With r²SCAN, we obtain for TaTi3Si4 (space group Pmmm) (+0.8% biaxial strain in the (001) plane) a longest Ti bond length in the first coordination shell of 2.919 Å and an ε$_{zz}$ (z normal to the (001) plane) of -0.765 %. With r²SCAN, we obtain for PbMgSeTe (space group R3m) (remark: doubtful: it includes the strain energy of another functional's geometry) a heat of formation of -0.86 eV per atom. With SevenNet-l3i5 (machine-learned potential), we obtain for Cs2HgInBr6 (space group P4/mmm) an elastic constant C$_{44}$ of 6.10 GPa. Calculations on W$_{4}$S$_{7}$Se (space group P3m1, #156) (+1% biaxial strain in the (0001) plane) with GFN1-xTB (tight binding) yield an atomic volume of 17.5 Å^3/atom. With PET-OMat-S (machine-learned potential), we obtain for NbSiC$_{2}$ (space group R3m, #160) an elastic constant C$_{44}$ of 47.44 GPa, a VRH Poisson's ratio of 0.315, a longitudinal acoustic velocity (polycrystalline average) of 7.738 km s⁻¹, an isotropic aggregate V$_{S}$ of 4.022 km s⁻¹ and a θ$_{D}$^el of 577.9 K. With GGA-PBEsol, we obtain for ZrTi$_{2}$N$_{3}$ (space group C2/m, #12) (Immm order) an atomic volume of 10.2 Å^3/atom. Calculations on In2Ga2As3Sb (space group Pm) with PET-MAD-S 1.6 (machine-learned potential) yield a bulk modulus of 54 GPa. Calculations on Ga$_{2}$NP (space group Amm2, #38) with LDA yield a heat of formation of 0.03 eV per atom. Calculations on ZnSnO$_{2}$ (space group P4mm, #99) with HSE06@PBE yield a calculated E$_{g}$ (direct) of 2.571 eV. Calculations on VNi$_{2}$Pb (space group Fm-3m, #225) with PET-OMat-S (machine-learned potential) yield an elastic constant C$_{11}$ of 127.2 GPa, an elastic constant C$_{12}$ of 136.9 GPa and an elastic constant C$_{44}$ of 25.81 GPa. Calculations on SnGe$_{3}$Se$_{4}$ (space group Cmmm, #65) with GGA-PBE yield a mass density of 5.678 g/cm3, a nearest-neighbor distance averaged over all atoms of 2.844 Å, a cell length a of 8.157 Å, a unit-cell edge length b of 11.51 Å, a unit-cell parameter c of 4.064 Å and a ⟨d⟩ from the Se site to its 6 NNs of 2.879 Å. Calculations on LaBiAl$_{2}$O$_{6}$ (space group R32, #155) (+1% biaxial strain in the (0001) plane) with GGA-PBEsol yield an atomic volume of 10.9 Å^3/atom.